Simulation summary

Compound; Theory; Remark; Energy of formation from Rh(s), CH₄(g) and H₂(g) [eV]
Rh(CH₂CHCH)_ads on rhodium (100); optB88-vdW//rev-vdW-DF2; the same calculation in rev-vdW-DF2 missed its lab check; 2.81